Calculated properties

compound, space group, system, functional, remark, result
BaSm2PtO5, P4/mbm, "F_O defect, Wyck. 2b, frac. coords. 0 0 0.5", r2SCAN with HSE06 band edges, -, unpaired electrons (charge +1) 0.00; unpaired electrons (charge 0) 1; unpaired electrons (charge -1) 0.00
GaAlF6, R-3, Ga_i defect, DD-RSH-CAM, -, transition level above valence band (+3/+1) 8.20 eV; transition level below conduction band (+3/+1) 5.44 eV
CdZn3Te4, P-43m, "(110) surface, ending in CdZnTe2 over Te, from the bulk band edges", HSE, -, ionization potential 5.63 eV
BaSrCu3, P3m1, -, r2SCAN+rVV10, -, volume 27.8 Å³ per atom
triclinic CaSi2O5, -, H_i defect, DD-RSH-CAM, -, transition level above valence band (+1/-1) 5.98 eV; transition level below conduction band (+1/-1) 2.99 eV
La2ScAlO6, P21/c, Zr_La defect, r2SCAN with HSE06 band edges, -, unpaired electrons (charge +1) 0.00; unpaired electrons (charge 0) 1; unpaired electrons (charge -1) 2; unpaired electrons (charge -2) 1; unpaired electrons (charge -3) 0.00
Zr2N2S, P-3m1, "(10-10) surface, ending in half a plane of S over ZrN, from the bulk band edges", HSE, -, ionization potential 6.07 eV
ScLuO3, Ia-3, configurationally random alloy, r²SCAN, -, mixing energy 14.9 meV/atom; interaction parameter 0.149 eV per shared site; density 6.91 g/cm³; volume above Vegard's law 0.1 %
SrCrO4, I41/a, As on Cr's site, r2SCAN with HSE06 band edges, -, zero phonon line (electron capture at charge 0) 2.19 eV; relaxation energy (electron capture at charge 0) 1.03 eV; mean phonon energy (electron capture at charge 0) 50 meV; lower bound on the Huang Rhys factor (electron capture at charge 0) 20.6; classical barrier to nonradiative capture (electron capture at charge 0) 0.32 eV; emission peak if radiative (electron capture at charge 0) 1.15 eV
zinc-blende cadmium telluride, -, "migration of the Cu_Cd–Vac_Cd pair, charge state -3", HSE, "The guest and the vacancy have formal charges of one sign, so they may repel, and be kept together only by the definition", migration barrier (in all three dimensions) 0.98 eV; top of the highest hop in which the guest moves 0.98 eV
antifluorite lithia, -, Zn_Li defect, HSE, -, transition level above valence band (+1/0) 5.62 eV; transition level below conduction band (+1/0) 1.04 eV; transition level above valence band (0/-1) 5.94 eV; transition level below conduction band (0/-1) 0.71 eV
Ba2LaTaO6, P21/c, Ba_La defect, r2SCAN with HSE06 band edges, further charges may be stable, unpaired electrons (charge +1) 0.00; unpaired electrons (charge 0) 1; unpaired electrons (charge -1) 0.00